Calculated properties

| Crystal | Theory | Remark | Result |
|---|---|---|---|
| Hf2Si(001) on top of AlP(110) | r2SCAN+rVV10 | this method failed a lab check: work of separation | work of separation per unit area 2.71 J/m2 |
| monoclinic HfO2(11-1) on top of YTaO4(11-1) | r2SCAN+rVV10 | - | work of separation per unit area 2.38 J/m2; shortest interatomic distance across the interface 1.91 Å; interface dipole 0.18 eV |